Calculated properties

At the r2SCAN+rVV10 with HSE06 band edges level, CdZnTe2 (001) [zincblende (100)] covered by Cu2ZnSiS4 (110) shows a valence band offset Ev(film) − Ev(substrate) of -0.450 eV and a conduction band offset Ec(film) − Ec(substrate) of 0.721 eV. According to r2SCAN+rVV10 with HSE06 band edges, SrTiO3 (100) covered by BaAgP (10-10) has a valence band offset Ev(film) − Ev(substrate) of 3.35 eV and a conduction band offset Ec(film) − Ec(substrate) of 0.746 eV. According to r2SCAN+rVV10 with HSE06 band edges, K2O (110) covered by CuInSe2 (101) has a valence band offset Ev(film) − Ev(substrate) of -0.244 eV and a conduction band offset Ec(film) − Ec(substrate) of -2.72 eV. At the r2SCAN+rVV10 with HSE06 band edges level, GaAs (110) covered by PbClF (001), coincidence cell 2 shows a valence band offset Ev(film) − Ev(substrate) of -2.95 eV and a conduction band offset Ec(film) − Ec(substrate) of 0.0303 eV. According to r2SCAN+rVV10 with HSE06 band edges, MgAl2Se4 (0001) covered by Bi2Te3 (0001) has a valence band offset Ev(film) − Ev(substrate) of 0.00499 eV and a conduction band offset Ec(film) − Ec(substrate) of -1.69 eV. At the r2SCAN+rVV10 with HSE06 band edges level, Cu2CdGeSe4 (001) covered by Al4CO4 (010) shows a valence band offset Ev(film) − Ev(substrate) of -3.43 eV and a conduction band offset Ec(film) − Ec(substrate) of 0.951 eV. According to r2SCAN+rVV10 with HSE06 band edges, Pm-3m CsCl(100) on F-43m InP(100), fit 2 has a valence band offset Ev(film) − Ev(substrate) of -2.49 eV and a conduction band offset Ec(film) − Ec(substrate) of 2.72 eV. At the r2SCAN+rVV10 with HSE06 band edges level, CdCN2 (01-12) covered by GeS (100), coincidence cell 2 shows a valence band offset Ev(film) − Ev(substrate) of 0.670 eV and a conduction band offset Ec(film) − Ec(substrate) of -1.24 eV.